With r2SCAN meta-GGA, we obtain for NiPtP [P21/m] a resistivity–mean free path product along the worst axis of 14.1 ×10⁻¹⁶ Ω m².
With r2SCAN meta-GGA, we obtain for C3 Sb3 Ta4 Ti2 [C2/c] a resistivity–mean free path product along the worst axis of 21.7 ×10⁻¹⁶ Ω m².